* Mg2Cd2SSeTe2 (Pmm2), under biaxial strain of -0.5% in the (001) plane: PBE (remark: doubtful) hole eff. mass (directional harmonic avg.) 0.314 mₑ
* TiSn2S3Se3, sheet, +1% uniaxial strain along a shortest lattice vector, other dimensions held: HSE06 (remark: doubtful) ionisation energy 6.64 eV